[DFT-r2SCAN] FeAlGe2 (space group Pmma, No. 51): volume per atom = 18.5 Å³ per atom
[DFT-r2SCAN] Cs2MgGe4 (space group F-43m, No. 216): calculated density = 4.27 g/cm3, decomposition energy (negative if stable) = 43 meV atom⁻¹, atomization energy per atom = 2.89 eV atom⁻¹
[DFT-r2SCAN] Mn2Be (101) (space group I4/mcm, No. 140): work function Φ = 4.15 eV
[r2SCAN+U] MnAuF3 (space group Pmma): maximum local moment m_max = 4.11 Bohr magnetons, magnetization = 0.00 T, ferromagnetic stabilization energy relative to the lowest competing magnetic order = -15 meV per magnetic atom